DFT results

Within r²SCAN, monoclinic SbAsOS₂ (P2₁/c, monoclinic) is found to have a mean valence-band hole mass parallel to the layers of 0.77 mₑ.